Simulation summary

RbTl₂IF₂ (#11) by r2SCAN+rVV10 shifted to the HSE06 gap => E_onset (direct absorption, α = 1/μm) 3.87 eV, calculated onset–gap separation (E_onset − E_gap) 0.28 eV, E_onset (direct absorption, α = 10/μm) 3.99 eV, 589 nm absorption coefficient due to k-conserving transitions 0.00 per μm, theoretical maximum power conversion efficiency of a 0.5 μm thick solar cell from direct absorption 0.1 %
MgPt3Si2 (C2/m) by r2SCAN meta-GGA => ⟨q_Bader⟩(Mg) 1.68 e, ⟨q_Bader⟩(Pt) -1.37 e, ⟨q_Bader⟩(Si) 1.21 e
Cs₃VOF₅ (#107) by r2SCAN+U => depth of the other spin channel's band edge below the valence band maximum 2.44 eV, E_CBM(opposite spin) − E_CBM 0.75 eV
C₁₁H₁₁NO₅Zn (#2) by r2SCAN+rVV10 => average volume per atom 9.9 Å^3/atom